Computed values

According to r2SCAN+rVV10, rhombohedral U₂BiSb (space group R3̄m, rhombohedral) has an atomic volume of 32 A^3/atom.

At the DFT (r2SCAN) level, WMo2Si6 (space group Fmmm) (no spin) shows an atomic volume of 13 A^3/atom.

According to DFT (r2SCAN), tetragonal MgPb₅ (space group P4/mcc, tetragonal) has a net magnetic moment μ of 0.0 μB per atom.

Measurements on UO3 (phase not stated) find a formation enthalpy of -1260 kJ/mol (298 K). According to r2SCAN+U, UO3 (space group P6/mmm) has a formation energy of -3.0 eV/atom.